First-principles data

According to HSE06 hybrid DFT, Al2SeS (space group P3m1) has a computed direct band gap of 3.173 eV. According to r2SCAN meta-GGA, GeSiO4 (space group I-4) (-2.4% biaxial strain in the (110) plane) has an atomic volume of 15 A^3/atom. At the PW91 level, Ge3Si5 (space group P3m1) shows a computed direct band gap of 0.586 eV. According to SCAN, Bi1 Mg2 N4 V1 (space group I-4m2) (with the lattice vectors of Mg2BiNbN4) has a DOS at the Fermi level of 0.316 states/eV per atom. At the MACE-MPA-0 (machine-learned potential) level, Ba1 O6 Pb1 Zr2 (space group Pmm2) shows a lowest ω_opt(Γ) (< 0 if imaginary) of 40.97 cm^-1. According to GGA-PBEsol, Li1 Na3 S4 Zn2 (space group Imm2) (under an applied pressure of 5 GPa) has an a-axis length of 3.774 Å, a lattice parameter b of 8.203 Å, a c of 11.20 Å, a density of 3.209 g cm⁻³, a ⟨dNN⟩ of 2.397 Å and a minimum distance from Na to its nearest neighbors of 2.481 Å. According to PET-OMat-S (machine-learned potential), Ru2Ni2GeSi (space group P-6m2) has an atomic volume of 13 A^3/atom. According to PET-OMat-S (machine-learned potential), TiAl (space group Pm-3m) (on the lattice of ScAl) (remark: without LO-TO splitting) has a top zone-centre optical mode of 225 cm^-1.